{"formula": "monoclinic ordered In0.75Al0.25As", "sg": "Cm", "case": "+2.25% [001]/[010] shear strain", "xc": "LDA", "average nearest-neighbor distance [Å]": 2.516, "minimum first-shell distance around As [Å]": 2.436, "longest As–neighbour distance in the first coordination sphere [Å]": 2.628}
{"formula": "R8 Ge", "sg": "R-3", "case": "+1% biaxial strain in the (0001) plane", "xc": "GGA-PBE", "mean density of states in a window of roughly ±0.2 eV centred on EF [states/eV per atom]": 0.144, "energy difference ΔE with respect to the unstrained lattice [meV atom⁻¹]": 1.826, "half-trace of the in-plane stress tensor (compression negative) [GPa]": 1.269}